Computed values

[r²SCAN on HSE06 geometries] diamond cubic Si, Pd–H defect pair (Pd_Si–Hᵢ), charge 0, spin 1/2, about C1 symmetry, nucleus: Si with 4 Si at 2.35 to 2.37 Å, 5.89 Å from the atom with the most spin: spin density integrated over the atom's Voronoi cell = 0.027 electrons